DFT results

With HSE06 + spin-orbit coupling, we obtain for p-type conduction in triclinic Cs$_2$LiNbS$_4$ (space group P$\bar{1}$, #2) a Seebeck coefficient α for a doping density of 1e+18/cm³ at 600 K of 741 μV/K, a Seebeck coefficient α for a doping density of 1e+19/cm³ at 600 K of 542 μV/K, a Seebeck coefficient α for a doping density of 1e+20/cm³ at 600 K of 345 μV/K and a Seebeck coefficient α for a doping density of 1e+21/cm³ at 600 K of 158 μV/K.
Calculations on p-type conduction in tetragonal MgSnP$_2$ (space group I$\bar{4}$2d, #122) with r2SCAN + spin-orbit coupling yield a Seebeck coefficient α for a doping density of 1e+18/cm³ at 300 K of 515 μV/K, a Seebeck coefficient α for a doping density of 1e+19/cm³ at 300 K of 327 μV/K, a Seebeck coefficient α for a doping density of 1e+20/cm³ at 300 K of 174 μV/K and a Seebeck coefficient α for a doping density of 1e+21/cm³ at 300 K of 67 μV/K.
Calculations on orthorhombic Ba$_3$As$_2$O (space group Pbam, #55) (T = 300 K) with r2SCAN+rVV10 yield a phonon frequency below which 50% of the heat is carried for a grain size of 100 nm of 52 cm⁻¹ and a phonon frequency below which 90% of the heat is carried for a grain size of 100 nm of 339 cm⁻¹.
Calculations on monoclinic BiMnO(PO$_4$) (space group P2$_1$/c, #14) with HSE06 yield a high-frequency dielectric constant of 3.56, a refractive index (RI) of 1.89, a birefringence Δn of 0.066, a below-gap reflectance of 0.094 and an electronic polarizability α$_e$ of 11.8 Å³ per formula unit.
With r2SCAN and r2SCAN+rVV10, we obtain for tetragonal Cu$_2$MoTe$_4$ (space group I$\bar{4}$2m, #121) a highest polar LO phonon frequency of 278 cm⁻¹.
Calculations on monoclinic CuMgCoF$_6$ (space group C2/c, #15) (T = 600 K) with r2SCAN+U yield an intragranular κ$_{lat}$ along the a axis (grain size 100 nm) of 2.2 W m⁻¹ K⁻¹, a b-axis κ$_{ph}$ within one 100 nm crystallite of 1.9 W m⁻¹ K⁻¹ and a lattice thermal conductivity along the c axis within a single 100 nm grain of 1.6 W m⁻¹ K⁻¹.
With r²SCAN, we obtain for tetragonal CuInSiS$_4$ (space group I$\bar{4}$, #82) (remark: signs depend on the cell's orientation) an ionic Pockels coefficient r51 of -0.01 pm/V, an ionic Pockels coefficient r13 of 0.21 pm/V, an ionic Pockels coefficient r63 of -1.76 pm/V and an ionic Pockels coefficient r41 of -1.41 pm/V.
Calculations on cubic TaW$_3$ (space group Fm$\bar{3}$m, #225) (T = 300 K) with r²SCAN yield a 50% quantile of the κ$_L$-weighted phonon frequency distribution of 124 cm⁻¹ and a 90% quantile of the κ$_L$-weighted phonon frequency distribution of 172 cm⁻¹.
Calculations on monoclinic LuWO$_4$ (space group P2/c, #13) with r2SCAN+U and HSE06 yield a highest polar LO phonon frequency of 828 cm⁻¹.
Calculations on orthorhombic BaCuScS$_3$ (space group Cmcm, #63) with r2SCAN + spin-orbit coupling (remark: The undoped crystal's own electrons and holes change the coefficient by 10 μV/K or more up to 10¹⁸ per cm³ at 900 K, and the second set's often at heavier doping and lower temperature too. Those values hang on the gap, and on giving electrons and holes the same relaxation time. r2SCAN usually makes a gap too narrow. HSE06 gives these bands a gap of 1.76 eV) yield an intrinsic Seebeck coefficient at 600 K with DOS scattering of -386 μV/K and an intrinsic Seebeck coefficient at 900 K with DOS scattering of -364 μV/K.
Calculations on p-type conduction in orthorhombic ZrSn$_2$Se$_4$ (space group Pbam, #55) with r2SCAN + spin-orbit coupling (remark: The undoped crystal's own electrons and holes change the coefficient by 10 μV/K or more up to 10¹⁸ per cm³ at 600 K and up to 10¹⁹ at 900 K, and the second set's often at heavier doping and lower temperature too. Those values hang on the gap, and on giving electrons and holes the same relaxation time. r2SCAN usually makes a gap too narrow. HSE06 gives these bands a gap of 0.99 eV) yield a Seebeck coefficient α for a doping density of 1e+18/cm³ at 600 K of 541 μV/K, a Seebeck coefficient α for a doping density of 1e+19/cm³ at 600 K of 386 μV/K, a Seebeck coefficient α for a doping density of 1e+20/cm³ at 600 K of 203 μV/K and a Seebeck coefficient α for a doping density of 1e+21/cm³ at 600 K of 70 μV/K.
Calculations on Ge2OF4 (space group Cc) with r2SCAN and r2SCAN+rVV10 yield a n for E ∥ (θ = 31° from z, φ = 0° from x) of 1.525, a n for E ∥ (θ = 59° from z, φ = 180° from x) of 1.551 and an index of refraction for b-polarized light of 1.568.
With r2SCAN+U, we obtain for Ni2InSbO6 (space group R3) (at 300 K) a median heat-carrier MFP of 95 nm, a median heat-carrier speed of 3.4 km s⁻¹ and a median relaxation time of heat-carrying phonons of 25 ps.
Calculations on orthorhombic La$_2$CuAlS$_5$ (space group Cmc2$_1$, #36) with r²SCAN (remark: signs depend on the cell's orientation) yield an EO coefficient r33 of 1.78 pm/V, an EO coefficient r23 of 1.25 pm/V, an EO coefficient r13 of -0.97 pm/V, an EO coefficient r42 of 0.32 pm/V and an EO coefficient r51 of 0.16 pm/V.
With r²SCAN, we obtain for tetragonal ordered Hg$_{0.5}$Zn$_{0.5}$S (space group I$\bar{4}$2d, #122) (T = 300 K) a 50% quantile of the κ$_L$-weighted phonon frequency distribution of 30 cm⁻¹ and a 90% quantile of the κ$_L$-weighted phonon frequency distribution of 116 cm⁻¹.
With r²SCAN, we obtain for cubic Th$_3$P$_4$ (thorium(IV) phosphide) (space group I$\bar{4}$3d, #220) a high-frequency dielectric constant of 18.7, an ionic permittivity of 15.7, a refractive index (RI) of 4.33, a birefringence Δn of 0.000, a below-gap reflectance of 0.390 and an electronic polarizability α$_e$ of 33.3 Å³ per formula unit.
With r²SCAN, we obtain for trigonal EuSnSbO$_6$ (space group P312, #149) (T = 600 K) a phonon frequency below which 50% of the heat is carried for a grain size of 100 nm of 80 cm⁻¹ and a phonon frequency below which 90% of the heat is carried for a grain size of 100 nm of 279 cm⁻¹.
Calculations on tetragonal In$_2$GeS (space group I$\bar{4}$2d, #122) (T = 600 K) with r2SCAN+rVV10 yield a median heat-carrier MFP of 48 nm, a median heat-carrier speed of 2.0 km s⁻¹ and a median relaxation time of heat-carrying phonons of 26 ps.
With r2SCAN+rVV10, we obtain for triclinic CaPO$_3$F·2H$_2$O (space group P$\bar{1}$, #2) a specific isochoric heat capacity c$_v$ at T = 298 K of 0.976 J/(g K).
Calculations on p-type conduction in monoclinic LaCuSnSe$_3$ (space group P2$_1$/m, #11) with r2SCAN + spin-orbit coupling (remark: The undoped crystal's own electrons and holes change the coefficient by 10 μV/K or more up to 10¹⁸ per cm³ at 900 K, and the second set's often at heavier doping and lower temperature too. Those values hang on the gap, and on giving electrons and holes the same relaxation time. r2SCAN usually makes a gap too narrow) yield a maximum PF/τ at 300 K of 6.5 ×10¹⁰ W/(m K² s), a maximum PF/τ at 600 K of 16 ×10¹⁰ W/(m K² s) and a maximum PF/τ at 900 K of 23 ×10¹⁰ W/(m K² s).
Calculations on conduction electrons in orthorhombic K$_2$PdAs$_2$ (space group Cmcm, #63) with HSE06 + spin-orbit coupling yield a Seebeck coefficient α for a doping density of 1e+18/cm³ at 600 K of -751 μV/K, a Seebeck coefficient α for a doping density of 1e+19/cm³ at 600 K of -552 μV/K, a Seebeck coefficient α for a doping density of 1e+20/cm³ at 600 K of -354 μV/K and a Seebeck coefficient α for a doping density of 1e+21/cm³ at 600 K of -159 μV/K.
With r²SCAN, we obtain for hexagonal SrAl$_2$P$_2$ (space group P6$_3$/mmc, #194) (T = 600 K) a 50% quantile of the κ$_L$-weighted phonon frequency distribution of 75 cm⁻¹ and a 90% quantile of the κ$_L$-weighted phonon frequency distribution of 204 cm⁻¹.
With HSE06 + spin-orbit coupling, we obtain for p-type conduction in triclinic Ba$_2$(C$_3$O$_3$N$_3$)(OCN) (space group P$\bar{1}$, #2) (remark: The holes are so heavy that they may hop rather than move in bands, which the calculation assumes) a Seebeck coefficient α for a doping density of 1e+18/cm³ at 300 K of 740 μV/K, a Seebeck coefficient α for a doping density of 1e+19/cm³ at 300 K of 542 μV/K, a Seebeck coefficient α for a doping density of 1e+20/cm³ at 300 K of 343 μV/K and a Seebeck coefficient α for a doping density of 1e+21/cm³ at 300 K of 138 μV/K.
With r2SCAN + spin-orbit coupling, we obtain for conduction electrons in orthorhombic BiAlO$_3$ (space group Pcca, #54) a Seebeck coefficient α for a doping density of 1e+18/cm³ at 300 K of -386 μV/K, a Seebeck coefficient α for a doping density of 1e+19/cm³ at 300 K of -197 μV/K and a Seebeck coefficient α for a doping density of 1e+20/cm³ at 300 K of -61 μV/K.